{"formula": "thermal atomic layer deposition of Pt on Pt(111) using (MeCp)PtMe3 followed by O2", "case": "doses: 10 Pa for 2 s then 100 Pa for 10 s, with 5 s purges", "xc": "a mean-field microkinetic model on rev-vdW-DF2 (worse than guessing on published processes)", "remark": "this model missed its lab check; the model has no sink for the precursor's carbon, so any that stays limits growth; self-limited growth, with solid C favoured", "net Pt GPC at 200 °C [atoms/nm²]": 0.54}